β-TeO$_{3}$; r²SCAN (remark: or more); vertical energy gap from the conduction band edge to the next band up 5.00 eV